Compound, Case, Functional, Remark, Result
underdense amorphous InGaZnO4 of density 5.53 g/cm³, "O atom (of a hydroxyl; neighbours Zn at 2.05 Å (which has 4 O), In at 2.12 Å (5 O); H at 0.967 Å; 0.97 Å from the defect) at interstitial H (charge +1; as a hydroxyl; nearest metals In at 2.5 Å, Zn at 2.6 Å, Zn at 2.8 Å, Ga at 2.9 Å and Zn at 3.2 Å), 1 eV broadening, energy scale calibrated to ZnO's measured peak", r2SCAN with a full core hole, such values missed their lab check; a learned potential made the glass, rising-edge energy at 0.25 Mb in the O K-edge absorption spectrum 532.82 eV; center of gravity of the O K-edge absorption from 528 to 548 eV 539.10 eV; O K-edge XANES peak energy (peak 1 of 4) 535.1 eV; O K-edge XAS peak position (peak 2 of 4) 537.7 eV; O K-edge XANES peak position (peak 3 of 4) 540.5 eV; O K-edge NEXAFS peak position (4th of 4) 546.7 eV
non-crystalline Ga-Zn oxide of metal composition Ga:Zn = 1:1, "O atom (neighbours Ga at 1.93 Å (which has 5 O), Ga at 1.95 Å (4 O), Zn at 2.01 Å (4 O), Zn at 2.22 Å (4 O); 2.64 Å from the defect) at an O vacancy (charge 0; the missing O was bonded to 1 Ga and 3 Zn; nearest metals Zn at 1.4 Å, Zn at 1.8 Å, Zn at 2.1 Å, Ga at 2.2 Å and Ga at 3.5 Å), 1 eV broadening, energy scale calibrated to ZnO's measured peak", r2SCAN with half a core hole, such values missed their lab check; a learned potential made the glass, rising-edge energy at 0.25 Mb in the O K-edge absorption spectrum 531.94 eV; center of gravity of the O K-edge absorption from 528 to 548 eV 539.27 eV; O K-edge XANES peak energy (peak 1 of 3) 534.3 eV; O K-edge XAS peak position (peak 2 of 3) 539.6 eV; O K-edge XANES peak position (peak 3 of 3) 542.4 eV
non-crystalline In-Ga oxide of metal composition In:Ga = 2:1, "O atom (neighbours In at 2.12 Å (which has 6 O), In at 2.16 Å (5 O), In at 2.20 Å (7 O), In at 2.27 Å (6 O)), defect-free, quenched sample 2, 1 eV broadening, energy scale calibrated to ZnO's measured peak", r2SCAN with a full core hole, such values missed their lab check; a learned potential made the glass, rising-edge energy at 0.25 Mb in the O K-edge absorption spectrum 531.65 eV; center of gravity of the O K-edge absorption from 528 to 548 eV 538.52 eV; O K-edge XANES peak energy (peak 1 of 3) 533.3 eV; O K-edge XAS peak position (peak 2 of 3) 538.2 eV; O K-edge XANES peak position (peak 3 of 3) 545.6 eV
non-crystalline Ga-Zn oxide of metal composition Ga:Zn = 5:1, "O atom (neighbours Ga at 1.87 Å (which has 4 O), Ga at 1.88 Å (4 O), Zn at 1.93 Å (4 O); 2.53 Å from the defect) at an O vacancy (charge 0; the missing O was bonded to 2 Ga and 1 Zn; nearest metals Ga at 1.6 Å, Ga at 1.6 Å, Zn at 2.3 Å, Ga at 2.9 Å and Ga at 3.2 Å), 1 eV broadening, energy scale calibrated to ZnO's measured peak", r2SCAN with half a core hole, such values missed their lab check; a learned potential made the glass, rising-edge energy at 0.25 Mb in the O K-edge absorption spectrum 532.86 eV; center of gravity of the O K-edge absorption from 528 to 548 eV 539.17 eV; O K-edge XANES peak energy (peak 1 of 5) 534.5 eV; O K-edge XAS peak position (peak 2 of 5) 537.5 eV; O K-edge XANES peak position (peak 3 of 5) 539.2 eV; O K-edge NEXAFS peak position (4th of 5) 541.5 eV